DFT results

* clean Si(001)-2×1, band of the umbrella of SiH3 bonded to Si (mixed with the wag of SiH2 bonded to C and Si; one mode per cell) at the reacting site after the step Si2H6(g) → Si2H5* + H* (at the two atoms of one dimer (bare Si and bare C)), 2.4 nm² cell: GGA-PBEsol (remark: not checked against measurements; the product may have lower forms) infrared intensity (per cell, field normal to the surface) 1.0 km/mol
* hydroxylated α-cristobalite SiO₂(101) (single silanols, 4.9 OH/nm²), band of the Hf-Cl stretch of Cl bonded to Hf (the lower in wavenumber of 2 such; one mode per cell) at the reacting site after the step O-HfCl3* + N2H4 → O-HfCl2(NHNH2)* + HCl (earlier: HfCl4 binds at O-H and loses Cl as HCl), 1.6 nm² per periodic cell: GGA-PBEsol (remark: not checked against measurements; the product may have lower forms; less sure, as it couples to atoms that were held; rough, from few k-points) infrared intensity (per cell, summed over both in-plane directions) 170 km/mol